Q: What does optB88-vdW//rev-vdW-DF2 give for the reaction Ti(CH3)2(Cp)* → Ti(CH3)(Cp)* + CH3* on Al-terminated Al3Ti(110) (remark: the same calculation in rev-vdW-DF2 missed its lab check)?
A: The E_TS − E_IS, with the adsorbed reactant as initial state is 0.07 eV.

Task: estimate the HSE result for interstitial O in amorphous InGaZnO₄ (cooling rate of 270 × 10¹² K/s) (at a site where it rests at charge 0 as a peroxide ion, with O bonded to In at 2.17 Å, In at 2.23 Å, In at 2.24 Å, and O bonded to Ga at 1.90 Å, In at 2.25 Å) (remark: a learned potential made the glass; not checked against measurements, and a related check on crystals missed; a single hole may be bound too weakly; one site in one model; a lower form of another sort isn't counted).
Answer: trap depth E_c − E_t (0/-) 0.65 eV, trap depth E_c − E_t (-/2-) 1.49 eV, trap level E_t − E_v (0/-) 1.75 eV and trap level E_t − E_v (-/2-) 0.91 eV